Computed values

hybrid DFT (HSE06) gives TaTiNbMo5 (I4mm) a calculated VBM–CBM gap of 0.0 eV.